Simulation summary

With HSE, we obtain for a Zn_Pt center in PtRh7 (#225) (1/4 substitution) a density of states within about 0.4 eV of the Fermi energy of 0.908 states/eV per atom.
With r²SCAN, we obtain for Hf5Ti2C7 (P-1) a density of states within about 0.4 eV of the Fermi energy of 0.135 states/eV per atom.
With HSE, we obtain for RhRuSnZn (#216) a density of states within about 0.4 eV of the Fermi energy of 0.241 states/eV per atom.
With HSE, we obtain for a S_Se center (next to 3 Cu and 1 Ge) in orthorhombic copper germanium selenide (1/15 substitution) a density of states within about 0.4 eV of the Fermi energy of 0.051 states/eV per atom.
With r²SCAN, we obtain for a Bi_Nb center (site 2 of 2) in Ca2Nb3O8 (#12) (1/6 substitution) (remark: doubtful: the average over energy may be far from the value at the Fermi level itself, and can even change the other way) a density of states within about 0.4 eV of the Fermi energy of 0.224 states/eV per atom.
With r2SCAN+SOC, we obtain for Pb substituting for Nb (5-fold site) in BaNb4O6 (P4/mmm) (6.25% Pb) a density of states within about 0.4 eV of the Fermi energy of 0.216 states/eV per atom.
With HSE12, we obtain for Cu5Mg (#216) a density of states within about 0.4 eV of the Fermi energy of 0.254 states/eV per atom.
Calculations on an Au_Pd center (next to 3 Ga, 4 Pd, 3 Sc and 1 Zr) in Ga2Pd4ScZr (#187) (1/16 substitution) with GGA-PBEsol yield a density of states within about 0.4 eV of the Fermi energy of 0.549 states/eV per atom.
Calculations on AlMg4Sn (#123) with r²SCAN yield a density of states within about 0.4 eV of the Fermi energy of 0.329 states/eV per atom.
Calculations on In substituting for Bi in Zr2BiAs (P63/mmc) (1 in 8) with HISS yield a density of states within about 0.4 eV of the Fermi energy of 0.352 states/eV per atom.
With GGA-PBEsol, we obtain for a Cd_Mg center in Mg2Pd8Zn (#65) (1/6 substitution) a density of states within about 0.4 eV of the Fermi energy of 0.747 states/eV per atom.
Calculations on a Sn_Ga center in Ga6LaY2 (#162) (1/18 substitution) with GGA-PBEsol yield a density of states within about 0.4 eV of the Fermi energy of 0.441 states/eV per atom.
With GGA-PBEsol, we obtain for a Ga_Al center (site 2 of 4) in Al8Hf3Nb (#8) (1/24 substitution) a density of states within about 0.4 eV of the Fermi energy of 0.416 states/eV per atom.
With r²SCAN, we obtain for an Al_Pt^0 center in AlCuPtTi (#216) (32-atom host supercell) a density of states within about 0.4 eV of the Fermi energy of 0.404 states/eV per atom.
With r2SCAN+SOC, we obtain for an Au_Sb center in Cu3S4Sb (#31) (1/4 substitution) a density of states within about 0.4 eV of the Fermi energy of 0.386 states/eV per atom.
With HSE, we obtain for In2La6O (#225) a density of states within about 0.4 eV of the Fermi energy of 0.752 states/eV per atom.
With r²SCAN, we obtain for a Ge_Al center (9-fold site) in Al16Rh7Ti6 (#225) (1/16 substitution) a density of states within about 0.4 eV of the Fermi energy of 0.470 states/eV per atom.
With sX-LDA, we obtain for Zr2Ir6B (Fm-3m) a density of states within about 0.4 eV of the Fermi energy of 0.384 states/eV per atom.
With HISS, we obtain for Y6As2PTe3 (P-1) a density of states within about 0.4 eV of the Fermi energy of 0.288 states/eV per atom.
With HSE06+D3(BJ), we obtain for Sb substituting for Se (site 1 of 4) in TaMoS2Se2 (P3m1) (1 in 12) a density of states within about 0.4 eV of the Fermi energy of 0.434 states/eV per atom.
With GGA-PBEsol, we obtain for substitutional vanadium on the titanium site in Ni3Sn-type InTi3 (1/18 substitution) a density of states within about 0.4 eV of the Fermi energy of 1.210 states/eV per atom.
Calculations on Al8LaSc3 (#8) with HISS yield a density of states within about 0.4 eV of the Fermi energy of 0.423 states/eV per atom.
Calculations on a V_Cl^0 center in Cl6Fr2Mo (#225) (36-atom host supercell) with r2SCAN+D3(BJ) (remark: doubtful: the cells may differ in a second way, such as a distortion that only some of them made, so their differences needn't come from the stated change) yield a density of states within about 0.4 eV of the Fermi energy of 0.335 states/eV per atom.
Calculations on MgPd6Ag5 (C2/m) with EV93 yield a density of states within about 0.4 eV of the Fermi energy of 0.442 states/eV per atom.
Calculations on W substituting for Mo in Hf2MoPd (P4/mmm) (1 in 8) with GGA-PBEsol yield a density of states within about 0.4 eV of the Fermi energy of 0.674 states/eV per atom.
Calculations on a V_Hf^0 center in CGaHf2 (#166) (28-atom host supercell) with TM yield a density of states within about 0.4 eV of the Fermi energy of 0.416 states/eV per atom.
With GGA-PBEsol, we obtain for a Se_As center (site 3 of 3) in Al5As3BN3 (#156) (1/12 substitution) a density of states within about 0.4 eV of the Fermi energy of 0.157 states/eV per atom.
Calculations on MoSiZr (#62) with HISS yield a density of states within about 0.4 eV of the Fermi energy of 0.319 states/eV per atom.
With r2SCAN+D3(BJ), we obtain for NbSeS (Cm) a density of states within about 0.4 eV of the Fermi energy of 0.715 states/eV per atom.
With HSEsol, we obtain for a Cu_Ge^0 center (site 3 of 3) in AuCa2Cu3Ge4 (#115) (30-atom host supercell) a density of states within about 0.4 eV of the Fermi energy of 0.327 states/eV per atom.
Calculations on an In_Zn center in CuHf3Pd2Zn3 (#189) (16.7% In-doped) with r²SCAN yield a density of states within about 0.4 eV of the Fermi energy of 0.500 states/eV per atom.
With HSE, we obtain for a Br_Se center in SeTeY2 (#160) (1/7 substitution) (remark: doubtful) a density of states within about 0.4 eV of the Fermi energy of 0.368 states/eV per atom.